* gas-phase ion-pair formation e⁻ + AlF$_3$(thf) → AlF$_2$(thf)⁺ + F⁻ + e⁻, thf: tetrahydrofuran: CCSD(T)//ωB97X-D3(BJ) (remark: not checked against measurements) 0 K thermochemical threshold energy 9.60 eV
* gas-phase ion-pair formation e⁻ + La(NMe2)2(OH) → La(NMe2)(OH)⁺ + NMe2⁻ + e⁻: CCSD(T)//ωB97X-D3(BJ) (remark: not checked against measurements) 0 K thermochemical threshold energy 7.59 eV
* gas-phase dissociative ionization e⁻ + Sb(NMe2)3 → Sb(NMe2)2⁺ + NMe2 + 2 e⁻: CCSD(T)//ωB97X-D3(BJ) (remark: not checked against measurements) 0 K thermochemical threshold energy 8.37 eV
* gas-phase dissociative electron attachment e⁻ + SbMe2(NiPr2) → SbMe2⁻ + NiPr2: B2GP-PLYP-D3(BJ)//ωB97X-D3(BJ) (remark: not checked against measurements) 0 K thermochemical threshold energy 1.42 eV
* gas-phase dissociative electron attachment e⁻ + Ru(CO)4(py) → Ru(CO)3(py)⁻ + CO, py: pyridine: B2GP-PLYP-D3(BJ)//ωB97X-D3(BJ) (remark: not checked against measurements) 0 K thermochemical threshold energy 0.20 eV
* the gas-phase dissociative electron attachment e⁻ + WO2(OtBu)2 → WO2(OtBu) + OtBu⁻: r²SCAN-D4//ωB97X-D3(BJ) (remark: not checked against measurements) 0 K thermochemical threshold energy 3.06 eV